| Crystal | Space group | Case | Method | Remark | Isotropic ¹³⁹La hyperfine coupling a [MHz] | Axial ¹³⁹La hyperfine coupling b (A∥ = a + 2b) [MHz] |
|---|---|---|---|---|---|---|
| A-type La₂O₃ | - | (Y_La–Sr_La) defect complex, charge 0, spin 1/2, about C1 symmetry, nucleus: La with 7 O at 2.32 to 2.79 Å, 4.77 Å from the atom with the most spin | PBEsol on HSE06 geometries | a lower, rearranged state exists; the isotropic part lacks core polarization | -1.34 | 6.62 |
| m-ZrO₂ | - | (La_Zr–Cl_O) defect complex, charge -1, spin 1/2, on the O site with 3 Zr at a mean 2.09 Å, about C1 symmetry, nucleus: La with 6 O at 2.24 to 2.47 Å and 1 Cl at 2.78 Å, part of the defect, 3.66 Å from the atom with the most spin | r2SCAN on HSE06 geometries | hardly checked against measurements for such a metal; the isotropic part lacks core polarization | -2.28 | 0.74 |
| α-Al₂O₃ | R-3c | (Si_Al–La_Al) defect complex, charge 0, spin 1/2, about C1 symmetry, nucleus: La with 9 O at 2.09 to 2.97 Å, part of the defect, 2.94 Å from the atom with the most spin | DD-PBE0 on HSE06 geometries | this charge is never the stable one; the isotropic part lacks core polarization | 37.6 | 4.13 |